TASK predicts that monoclinic InGa2Se3S (Cc) has a calculated excess of the least direct gap over the band gap in TASK of 0.06 eV.
r²SCAN+U gives monoclinic K2Ni3TeO8 (P21/c) a shear modulus of 36 GPa and a Young's modulus of 94 GPa.